First-principles data

When NiRhP [#189] is calculated with DFT (r2SCAN), the calculated bandgap is 0.00 eV. We ran DFT (PBEsol) on Zr3N [#182] and found that its ρel-ph (T = 300 K, lowest-resistivity direction) is 43.72 micro-ohm cm, its resistivity anisotropy ρ_max/ρ_min is 1.33, its phonon contribution to the electrical resistivity at 77 K (Ziman formula) is 7.77 micro-ohm cm, its temperature coefficient of the phonon-limited resistivity at 300 K is 0.37 % per K, its Drude transport lifetime τtr at T = 300 K is 16.2 fs and its ħω_p (PBEsol) is 2.40 eV. We ran hybrid DFT (HSE06) on Ca6SiN2Se [R32] and found that its formation enthalpy is -1.02 eV atom⁻¹. When ScGaO3 [C2/m] is calculated with DFT (r2SCAN), the volume per atom is 11.8 Å³/atom. When PdP4S5 [P42/mnm] is calculated with r2SCAN+rVV10, the ρ_calc is 2.62 g cm⁻³, the signed distance to the hull of all other phases (positive above) is 40 meV atom⁻¹ and the E_coh per atom is 3.67 eV atom⁻¹. We ran r2SCAN+rVV10 on CaCuF4 [#140] and found that its shear modulus of elasticity is 39 GPa and its elastic modulus (E) is 103 GPa. When CaTaO3(OH) [#7] is calculated with hybrid DFT (HSE06), the calculated bandgap is 4.64 eV. When Na2TiTeO6 [R3] is calculated with DFT (r2SCAN), the calculated Eg (direct) is 3.32 eV. When rubidium hexafluoroantimonate [#148] is calculated with r2SCAN+rVV10, the net spin moment is 0.00 μ_B/atom. We ran r2SCAN+rVV10 on Tl4CaI2Br4 [P4/mnc] and found that its formation enthalpy is -1.20 eV atom⁻¹. We ran DFT (r2SCAN) on VGaAl2 [#139] and found that its calculated bandgap is 0.00 eV. When MgPtSi [#62] is calculated with r2SCAN+rVV10, the solar absorptance of a flat surface is 43 %, the localized surface plasmon resonance quality factor −ε1/ε2 at 633 nm is 0.31, the reflectance at 633 nm is 61 %, the visible light transmittance of a film 10 nm thick is 32 % and the reflectance contrast between polarisations at 633 nm is 13 points.